We ran OFR2 on WC-type VC and found that its density of states within about 0.2 eV of the Fermi energy is 0.483 states/eV per atom, its average electron speed at the Fermi level is 3.216 10⁵ m/s, its spin polarization near the Fermi level is -4.81 % and its largest local spin magnetic moment μ$_{spin}$ is 0.681 μB.
When In$_{2}$Hg$_{2}$MgSr (P$\bar{3}$m1, No. 164) (lattice fixed to that of SrMgAg$_{2}$In$_{2}$) is calculated with MS1, the density of states within about 0.2 eV of the Fermi energy is 0.333 states/eV per atom.
We ran DFT-LDA on Au3In (Pmmn) (+1.5% shear strain between [010] and [100]) and found that its density of states within about 0.2 eV of the Fermi energy is 0.306 states/eV per atom.
We ran DFT (PBEsol) on ordered W$_{0.4}$Mo$_{0.6}$ (C2/m, No. 12) and found that its density of states within about 0.2 eV of the Fermi energy is 0.531 states/eV per atom.
We ran vdW-DF-C09 on Cu$_{3}$Ag$_{2}$Ru (P3m1, No. 156) and found that its density of states within about 0.2 eV of the Fermi energy is 0.641 states/eV per atom and its spin polarization near the Fermi level is 0.62 %.
We ran HSE06 hybrid DFT on ZnPbSrSb$_{2}$ (Cmc2$_{1}$, No. 36) and found that its density of states within about 0.2 eV of the Fermi energy is 0.038 states/eV per atom.
When AlAuCu$_{2}$ (P4/mmm, No. 123) (lattice fixed to that of Pd$_{2}$AuAl) is calculated with r2SCAN meta-GGA, the density of states within about 0.2 eV of the Fermi energy is 0.267 states/eV per atom, the average electron speed at the Fermi level is 9.211 10⁵ m/s, the C$_{11}$ is 123.9 GPa, the C$_{12}$ is 70.88 GPa, the C$_{13}$ is 85.98 GPa and the C$_{33}$ is 75.41 GPa.
When cubic perovskite NiSmO$_{3}$ (Pm-3m starting model) is calculated with rVV10+U+SOC, the density of states within about 0.2 eV of the Fermi energy is 0.108 states/eV per atom, the largest local spin magnetic moment μ$_{spin}$ is 4.864 μB and the largest magnitude of the atomic orbital moment μ$_{L}$ is 1.479 μB.
When Cu$_{5}$MnSb (P4/mmm, No. 123) is calculated with DFT (PBEsol), the density of states within about 0.2 eV of the Fermi energy is 0.455 states/eV per atom, the spin polarization near the Fermi level is -23.42 %, the largest local spin magnetic moment μ$_{spin}$ is 3.563 μB, the spin-orbit-induced magnetic anisotropy energy (positive for an easy axis) is 0.017 meV per atom, the magnetocrystalline anisotropy constant K (K > 0 for an easy axis) is 0.193 MJ/m³ and the orbital magnetic moment μ$_{L}$ of the most magnetic species is 0.006 μB.
We ran r2SCAN meta-GGA on PdNiRh$_{4}$Zr$_{2}$ (Cmmm, No. 65) and found that its density of states within about 0.2 eV of the Fermi energy is 0.977 states/eV per atom.
We ran HSE12s on Sn$_{2}$Cu$_{2}$Y (P4/nmm, No. 129) (+1% biaxial strain parallel to (001)) (remark: doubtful) and found that its density of states within about 0.2 eV of the Fermi energy is 0.258 states/eV per atom.
We ran v2-sregTM on AlGaTe2 (P4/nmm) (remark: doubtful: the k-mesh, or the interpolation on it, may be too coarse) and found that its density of states within about 0.2 eV of the Fermi energy is 0.433 states/eV per atom.